Computed values

## tetragonal Co₄CuPt₅ in P4/mmm
HSE06 hybrid DFT results
calculated energy gap: 0.0 eV

## monoclinic Ba₂CaSr₆(001) surface in C2/m, 11.9 Å film
HSEsol results
remark: doubtful: it includes the strain energy of another functional's geometry
surface energy γ: 0.4 J/m²

## rhombohedral ordered In₀.₈Ga₀.₂As in R3m
r2SCAN meta-GGA results
cell volume per atom: 27 Å^3/atom

## orthorhombic Ge₃In₂N₈Zn₃ in Cmm2
r2SCAN meta-GGA results
DOS within ~0.4 eV of EF: 0.071 states/eV per atom

## tetragonal H₄PdRb₂ in I4/mmm, K substitutional on Rb, 1 in 8
DFT (PBEsol) results
calculated largest Eg near the Fermi energy: 2.559 eV
calculated E_LUMO − E_HOMO: 2.559 eV

## cubic CrW₃(110) surface in Fm3̄m, 6.5 Å film
r2SCAN+rVV10 results
remark: doubtful: it includes the strain energy of another functional's geometry
surface energy γ: 3.9 J/m²

## tetragonal Mg₂PtSn(110) surface in P4/mmm, 8.9 Å film
DFT-LDA results
work function: 3.9 eV

## monoclinic CGaTi₃ in C2/m
DFT-LDA results
remark: doubtful: it includes the strain energy of another functional's geometry
ΔEf: -0.7 eV/atom

## monoclinic Fe₅O₈(100) surface in C2/m, 14.3 Å film
HSE06 hybrid DFT results
maximum site-projected spin moment: 4.185 μB

## orthorhombic GaMg₂N₄P in Pmn2₁
DD-r2SCANH+SOC results
calculated energy gap: 5.0 eV

## orthorhombic InN₄Sc₂Y in Pmmm, neutral vacancy on the Sc sublattice, 32-atom cell
r2SCAN meta-GGA results
average outward movement of the atoms coordinating the defect site: 0.182 Å
maximum atomic displacement in the host lattice: 0.202 Å

## orthorhombic CNa in Immm, Mg substitutional on Na, 1 in 16
r2SCAN+D3(BJ)-ATM results
substitutional energy: 1.1 eV

## monoclinic Al₂Se₅ in C2/m
DFT-LDA results
hole effective mass mh* harmonically averaged over directions: 0.782 mₑ

## tetragonal Ag₂Au₂BiSn in I4mm
SevenNet-0 (machine-learned potential) results
elastic stiffness constant C44: 4.30 GPa
Voigt-Reuss-Hill Poisson ratio ν_VRH: 0.445
polycrystalline longitudinal sound velocity: 2.623 km/s
S-wave velocity of the polycrystalline material: 0.825 km/s
θD^el: 99.51 K

## orthorhombic Al₅SrZn₂(010) surface in Immm, 18.3 Å film
r2SCAN meta-GGA results
DOS within ~0.2 eV of EF: 0.332 states/eV per atom

## ordered Mg₂Si₀.₂₅Sn₀.₇₅, (111)-oriented slab, about 12 Å thick
DFT-LDA results
IP: 3.5 eV

## orthorhombic Mg₅MnPt₆ in Immm, neutral vacancy on the Pt sublattice (next to 6 Mg, 2 Mn and 4 Pt), 24-atom cell, from the pure elements
MACE-MPA-0 (machine-learned potential) results
ΔEf: 1.9 eV

## rhombohedral ordered Cs₀.₂Rb₀.₈I in R3̄m, Ba substitutional on Rb (site 2 of 2), 1 in 12
DFT-LDA results
remark: doubtful: the moment doesn't fit the electron count, so bands are partly filled on this k-mesh
calculated largest Eg near the Fermi energy: 3.217 eV
calculated E_LUMO − E_HOMO: 0.000 eV

## La3ScPd12 in P4/mmm, neutral La interstitial, 32-atom cell
r2SCAN meta-GGA results
DOS within ~0.4 eV of EF: 0.274 states/eV per atom

## Ba2AuP in R-3m
DFT (PBEsol) results
cell volume per atom: 35 Å^3/atom

## tetragonal ordered In₀.₈Al₀.₂Sb in I4̄
HSE06 hybrid DFT results
calculated largest Eg near the Fermi energy: 0.720 eV
calculated E_LUMO − E_HOMO: 0.720 eV

## triclinic Ca₂Mn₂O₂SSe in P1, neutral vacancy on the Se sublattice, 32-atom cell, from the pure elements
WC results
remark: doubtful: it includes the strain energy of another functional's geometry
ΔEf: 4.1 eV

## monoclinic Cl₂K(010) surface in C2/m, 4.3 Å film
HSE12 results
remark: doubtful: it includes the strain energy of another functional's geometry
surface energy γ: 0.2 J/m²

## Pd3C in R-3c
r2SCAN meta-GGA results
cell volume per atom: 13 Å^3/atom